| compound | symmetry | case | functional | remark | result | measured |
|---|---|---|---|---|---|---|
| B2 NiTi | Pm-3m | at 8 GPa | r²SCAN | doubtful: two programs disagree under PBEsol | refractive index at 589 nm 2.636 | - |
| CaGeHg | Pnma, orthorhombic | - | SCAN | doubtful | refractive index at 589 nm 4.005; extinction coefficient at 589 nm 3.769 | - |
| Sb2SeTe2 | Immm, orthorhombic | - | MVS | doubtful | refractive index at 589 nm 4.310 | - |
| NdRh6Ge4 | P-6m2 | at 16 GPa | PBEsol | doubtful | refractive index at 589 nm 3.512; extinction coefficient at 589 nm 3.102 | - |
| Al3Cu2Ni | P4/mmm, tetragonal | - | PBEsol | doubtful: two programs disagree under PBEsol | refractive index at 589 nm 2.704; refractive index at 193 nm 1.154 | - |
| CNbV2 | Cmcm, orthorhombic | - | PBEsol | - | refractive index at 589 nm 3.901; refractive index at 193 nm 1.670; extinction coefficient at 193 nm 2.446 | - |
| CaO8P2Pb | C2/c, monoclinic | - | PBEsol | doubtful | refractive index at 589 nm 2.261 | - |
| Pd5SeY | P4/mmm, tetragonal | - | BEEF-vdW | doubtful | refractive index at 589 nm 3.064; extinction coefficient at 589 nm 2.761 | - |
| VW2 | P2_1/m, monoclinic | - | LDA | doubtful | refractive index at 589 nm 3.679 | - |
| Nb | - | ε_biax = -0.8% in the (110) plane | r²SCAN | doubtful: two programs disagree under PBEsol | refractive index at 589 nm 2.947 | unstrained Nb (Im-3m): refractive index = 2.89 (at 506 nm) |
| CuNbS3 | R-3, rhombohedral | - | PBEsol | doubtful: two programs disagree under PBEsol | refractive index at 589 nm 2.623 | - |
| In2B3N3P2 | I-4m2 | - | PBEsol | doubtful | refractive index at 589 nm 1.657; extinction coefficient at 589 nm 3.288 | - |
| Hg2SSe3Zn2 | P-42_1m, tetragonal | - | r²SCAN | doubtful: two programs disagree under PBEsol | refractive index at 589 nm 2.950 | - |
| TaMoN | P4/nmm | +2% uniaxial strain along [001] | r²SCAN | - | refractive index at 589 nm 3.627; refractive index at 193 nm 1.503 | - |
| Au6Al | R-3 | at 15 GPa | r²SCAN | doubtful | refractive index at 589 nm 0.882 | - |
| SrCa2TeN4 | Pmn21 | - | HSE06 | doubtful: two programs disagree under PBEsol | refractive index at 589 nm 2.133 | - |
| Bi2Hf6P | P-62m, hexagonal | - | r²SCAN | doubtful: two programs disagree under PBEsol | refractive index at 589 nm 4.146 | - |
| AlAu10GaSr2 | P-4m2, tetragonal | - | r²SCAN | doubtful | refractive index at 589 nm 2.385; extinction coefficient at 589 nm 3.736 | - |
| CHf2N | C2/m, monoclinic | - | r²SCAN | - | refractive index at 589 nm 0.962; refractive index at 193 nm 2.488 | - |
| HgPb3Te4 | P4/mmm, tetragonal | P = 8 GPa | rMS-RPBEl | doubtful | refractive index at 589 nm 3.993 | - |
| NPtSSc | P4/mmm, tetragonal | - | r²SCAN | - | refractive index at 589 nm 1.613; refractive index at 193 nm 1.797; extinction coefficient at 193 nm 1.528 | - |
| FeGeHfRu | F-43m, cubic | - | PBEsol | doubtful: two programs disagree under PBEsol | refractive index at 589 nm 4.354; extinction coefficient at 193 nm 2.285 | - |
| Co4Fe4NiRe | P4mm, tetragonal | - | r²SCAN | doubtful | refractive index at 589 nm 3.321; extinction coefficient at 589 nm 3.681 | - |
| AgIn2Pt3 | P4/mmm, tetragonal | - | r²SCAN | doubtful: two programs disagree under PBEsol | refractive index at 589 nm 2.596 | - |